r²SCAN+rVV10 gives iron(III) tantalate (FeTaO4) (space group F222) (remark: doubtful) a CBM effective mass of 0.83 m_0.
SCAN predicts that ZnHgSe2 (space group Cm) (remark: doubtful: the gap is so narrow that the bands may be inverted) has a CBM effective mass of 0.03 m_0.
rev-vdW-DF2 predicts that ZnGeTe2 (space group R3m) has a CBM effective mass of 0.19 m_0.
EV93 predicts that Cs5CuSb2 (space group R-3m) has a CBM effective mass of 0.52 m_0.
HSE06 hybrid DFT predicts that Pb4SnS3Se2 (space group Imm2) (remark: doubtful) has a CBM effective mass of 0.15 m_0.
HSE06 hybrid DFT gives CaSnSe2 (space group R-3m) a CBM effective mass of 0.22 m_0.
r2SCAN meta-GGA predicts that Al6P3AsSb2 (space group P3m1) (remark: doubtful) has a CBM effective mass of 0.25 m_0.
DFT-LDA gives PbBi2O4 (space group R-3m) a CBM effective mass of 1.66 m_0.
MS1 gives GaNbO4 (space group P21212) a CBM effective mass of 1.13 m_0.
GGA-PBEsol gives BaIn2PbO6 (space group R-3) a CBM effective mass of 0.35 m_0.
WC gives Ba4Te3O (space group Pm-3m) a CBM effective mass of 0.38 m_0.
GGA-PBEsol predicts that ordered Sn0.5Si1.5GeN4 (space group Pm) has a CBM effective mass of 0.35 m_0.
HLE16 gives ordered PbSnSe0.5Te1.5 (space group R3m) a CBM effective mass of 0.22 m_0.
rVV10 predicts that Bi3InS6 (space group R3m) has a CBM effective mass of 0.21 m_0.
HSE06 hybrid DFT predicts that ScAgS2 (space group P3m1) has a CBM effective mass of 0.90 m_0.
MS1 gives ordered In0.5Ga0.5P0.75Sb0.25 (space group Cmm2) a CBM effective mass of 0.06 m_0.
r²SCAN+D3(BJ) gives MgSnF6 (space group P312) a CBM effective mass of 0.62 m_0.
r²SCAN+D3(BJ) gives K2NaSc3Se6 (space group Cm) (remark: doubtful) a CBM effective mass of 0.85 m_0.
GGA-PBEsol gives LiAg3I4 (space group I-42m) a CBM effective mass of 0.22 m_0.
r2SCAN meta-GGA predicts that Sc2InGa3N6 (space group P-3m1) has a CBM effective mass of 0.39 m_0.
GGA-PBEsol gives SrMgC4 (space group Cmmm) a CBM effective mass of 0.49 m_0.
GGA-PBEsol gives NaHfZrN3 (space group C2/m) (remark: doubtful) a CBM effective mass of 0.66 m_0.
HSE06 hybrid DFT predicts that YTlSTe (space group R3m) has a CBM effective mass of 1.12 m_0.
r²SCAN+D3(BJ) predicts that MgAu2S4 (space group I41/a) has a CBM effective mass of 1.14 m_0.
r2SCAN meta-GGA predicts that LuY2N3 (space group Imm2) has a CBM effective mass of 0.33 m_0.
TASK predicts that InSbGeTe4 (space group R3m) has a CBM effective mass of 0.20 m_0.
rSCAN gives KGaGe (space group P63/mmc) a CBM effective mass of 0.34 m_0.
r2SCAN meta-GGA gives Sn3Ge3Se4Te2 (space group Cm) (remark: doubtful) a CBM effective mass of 0.17 m_0.
HSE06 hybrid DFT predicts that ordered In0.4Al0.6P0.8As0.2 (space group R3m) has a CBM effective mass of 0.35 m_0.
r2SCAN meta-GGA gives Cd2ZnSeTe2 (space group Cm) a CBM effective mass of 0.10 m_0.
HISS predicts that Ba3Mg2Cu2As4 (space group P-3m1) has a CBM effective mass of 0.70 m_0.
LDA (VWN) gives KIrS2 (space group P-3m1) a CBM effective mass of 0.41 m_0.